According to r2SCAN shifted to the HSE06 gap, KNa<sub>2</sub>BN<sub>2</sub> (I4/mmm) has a n(E ⊥ c) at 589 nm of 1.72 and a RI at 589 nm (along c) of 1.92.
According to r2SCAN shifted to the HSE06 gap, Ag<sub>3</sub>SiF<sub>7</sub> (Cm) has a refractive index n at 589 nm for polarisation normal to (100) of 1.63, a refractive index n<sub>b</sub> at 589 nm of 1.68 and a RI at 589 nm (along c) of 1.72.
At the r2SCAN shifted to the HSE06 gap level, Cs<sub>2</sub>K<sub>3</sub>OsO<sub>6</sub> (C2/m) shows a refractive index n<sub>b</sub> at 589 nm of 1.72, a real part of the refractive index at 589 nm with the electric field 27° off the a axis of 1.97 and an index of refraction at 589 nm for light polarized 49° from the c-axis of 2.22.
At the r2SCAN shifted to the HSE06 gap level, NaNbO<sub>3</sub> (Pnma) shows a refractive index for 589 nm light polarised parallel to the a-axis of 2.34, a refractive index n<sub>b</sub> at 589 nm of 2.34 and a RI at 589 nm (along c) of 2.33.